Computed values

I$_3$OW (#136) was studied in r2SCAN+U+rVV10, where its n-type DOS effective mass equals 7.0 m₀, its effective density of states for electrons at T = 300 K equals 4.6e+20 cm^-3, its ΔE to next CB (same spin) equals 0.00 eV, its hole effective mass equals 0.93 m₀, its hole density-of-states effective mass equals 2.9 m₀ and its effective density of states in the valence band at 300 K equals 1.2e+20 cm^-3.
Within r2SCAN+U, CrFe$_2$O$_5$ (#15) is found to have an n-type DOS effective mass of 16 m₀, an effective density of states for electrons at T = 300 K of 1.6e+21 cm^-3, a ΔE to next CB (same spin) of 0.00 eV, a hole effective mass of 5.2 m₀, a hole density-of-states effective mass of 6.4 m₀ and an effective density of states in the valence band at 300 K of 4.1e+20 cm^-3.
Br$_6$Cs$_2$HgS (#139) was studied in r2SCAN+rVV10, where its n-type DOS effective mass equals 1.7 m₀, its effective density of states for electrons at T = 300 K equals 5.5e+19 cm^-3, its spacing of the two lowest CBs equals 0.71 eV, its hole effective mass equals 1.2 m₀, its hole density-of-states effective mass equals 3.2 m₀ and its effective density of states in the valence band at 300 K equals 1.5e+20 cm^-3.
CdCl$_2$FK (#11) was studied in r2SCAN+rVV10, where its n-type DOS effective mass equals 0.49 m₀, its effective density of states for electrons at T = 300 K equals 8.6e+18 cm^-3, its spacing of the two lowest CBs equals 1.13 eV, its hole effective mass equals 7.2 m₀, its hole density-of-states effective mass equals 19 m₀ and its effective density of states in the valence band at 300 K equals 2.1e+21 cm^-3.
Ag3CuCl4 (I-42m) was studied in r2SCAN+rVV10, where its n-type DOS effective mass equals 0.29 m₀, its effective density of states for electrons at T = 300 K equals 3.8e+18 cm^-3, its spacing of the two lowest CBs equals 1.46 eV, its hole effective mass equals 6.6 m₀, its hole density-of-states effective mass equals 7.1 m₀ and its effective density of states in the valence band at 300 K equals 4.8e+20 cm^-3.
Within r2SCAN+U, Na3CoSc3O8 (#166) is found to have an n-type DOS effective mass of 1.7 m₀, an effective density of states for electrons at T = 300 K of 5.6e+19 cm^-3, a ΔE to next CB (same spin) of 0.22 eV, a hole effective mass of 3.6 m₀, a hole density-of-states effective mass of 5.9 m₀ and an effective density of states in the valence band at 300 K of 3.6e+20 cm^-3.
Within r2SCAN+U, Co$_5$O$_{28}$P$_8$ (#2) is found to have an n-type DOS effective mass of 13 m₀, an effective density of states for electrons at T = 300 K of 1.2e+21 cm^-3, a ΔE to next CB (same spin) of 0.75 eV, a hole density-of-states effective mass of 15 m₀, an effective density of states in the valence band at 300 K of 1.4e+21 cm^-3 and a ΔE to next VB (same spin) of 0.13 eV.
Within r2SCAN+U+rVV10, Cl$_6$CrHgSb (#149) is found to have an n-type DOS effective mass of 11 m₀, an effective density of states for electrons at T = 300 K of 8.7e+20 cm^-3, a ΔE to next CB (same spin) of 0.00 eV, a hole effective mass of 3.8 m₀, a hole density-of-states effective mass of 3.4 m₀ and an effective density of states in the valence band at 300 K of 1.5e+20 cm^-3.